| Formula | Symmetry | Method | Remark | Energy of mixing from ScRhTe and ScRhS in the F-43m structure [meV/atom] |
|---|---|---|---|---|
| Sc4Rh4TeS3 | P-43m | HSE12 | doubtful: it includes the strain energy of another functional's geometry | 41.50 |
| Rh$_2$SSc$_2$Te | P$\bar{4}$m2 | SCAN+rVV10 | doubtful: it includes the strain energy of another functional's geometry | 45.71 |